compound, system, functional, remark, absolute IR intensity A per cell (E-field perpendicular to the surface) [km/mol]
a-SiO2 (4.1 OH/nm²), "band of the bend of OH bonded to Si (mixed with the rock of CH2 bonded to C and N; rock of CH3 bonded to C; the 2nd highest in wavenumber of 3 such; 2 modes per cell) at the reacting site after the step O-H* + Hf(NEtMe)4 → O-Hf(NEtMe)3* + HNEtMe, 1.5 nm² cell", rev-vdW-DF2, "not checked against measurements; one small patch, and a learned potential made the glass; the product may have lower forms", 7.8
"Si(100)-(2×1), with one H on each dimer atom", "band of the bend of SiH bonded to three Si (8 modes per cell) at the reacting site before the step Si-H* + RuCp2 → Si-Ru(C5H5)* + CpH, 1.2 nm² cell", r2SCAN+rVV10, "not checked against measurements; this method's intensities are noisy on Si and Ge, and weak ones by twofold or more", 1.5